DFT results

1. Hf(NMe2)4 on the clean Ag(111) surface, undissociated, 0.87 molecules/nm²: r2SCAN+rVV10 length of the shortest adsorbate-to-surface Hf-Ag bond 3.31 Å, length of the shortest adsorbate-to-surface N-Ag bond 2.55 Å, largest Hf-N bond length change upon adsorption 0.064 Å, largest C-N bond length change upon adsorption 0.014 Å